First-principles data

When a bilayer with WTeSe on top of palladium diselenide is calculated with r2SCAN+rVV10 with HSE06 band edges, the ΔE_c (top layer relative to the bottom layer) is -0.243 eV.

We ran r2SCAN+rVV10 with HSE06 band edges on a bilayer with hafnium disulfide on top of MoTeSe and found that its ΔE_c (top layer relative to the bottom layer) is -0.644 eV.

When MgAl2S4 on HfNCl is calculated with r2SCAN+rVV10 with HSE06 band edges, the ΔE_c (top layer relative to the bottom layer) is 1.19 eV.

When a bilayer with zirconium disulfide on top of PtSSe is calculated with r2SCAN+rVV10 with HSE06 band edges, the ΔE_c (top layer relative to the bottom layer) is -1.03 eV.

We ran r2SCAN+rVV10 with HSE06 band edges on a bilayer with tungsten diselenide on top of MoxW1−xTe2 (x = 0.5) and found that its ΔE_c (top layer relative to the bottom layer) is 0.152 eV.

We ran r2SCAN+rVV10 with HSE06 band edges on a bilayer with platinum diselenide on top of WSi2N4 and found that its ΔE_c (top layer relative to the bottom layer) is -1.12 eV.

We ran r2SCAN+rVV10 with HSE06 band edges on a bilayer with hafnium nitride chloride on top of tin disulfide and found that its ΔE_c (top layer relative to the bottom layer) is 0.827 eV.

When a bilayer with MoTeS on top of platinum disulfide is calculated with r2SCAN+rVV10 with HSE06 band edges, the ΔE_c (top layer relative to the bottom layer) is -0.447 eV.

We ran r2SCAN+rVV10 with HSE06 band edges on a bilayer with zirconium disulfide on top of WSTe (remark: unreliable, as it has next to no gap) and found that its ΔE_c (top layer relative to the bottom layer) is -1.44 eV.

We ran r2SCAN+rVV10 with HSE06 band edges on ZrSe2 on PdS2 and found that its ΔE_c (top layer relative to the bottom layer) is -0.875 eV.

We ran r2SCAN+rVV10 with HSE06 band edges on a bilayer with zirconium trisulfide on top of SiH and found that its ΔE_c (top layer relative to the bottom layer) is -1.99 eV.

We ran r2SCAN+rVV10 with HSE06 band edges on MoTeS on MoS2 and found that its ΔE_c (top layer relative to the bottom layer) is -0.570 eV.

When a bilayer with MoxW1−xS2 (x = 0.25) on top of molybdenum disulfide is calculated with r2SCAN+rVV10 with HSE06 band edges, the ΔE_c (top layer relative to the bottom layer) is 0.259 eV.

We ran r2SCAN+rVV10 with HSE06 band edges on a bilayer with SiH on top of ZrSeS and found that its ΔE_c (top layer relative to the bottom layer) is 2.26 eV.

We ran r2SCAN+rVV10 with HSE06 band edges on a bilayer with hafnium diselenide on top of SiH and found that its ΔE_c (top layer relative to the bottom layer) is -2.12 eV.

We ran r2SCAN+rVV10 with HSE06 band edges on PtSeTe on PtSSe and found that its ΔE_c (top layer relative to the bottom layer) is 0.0803 eV.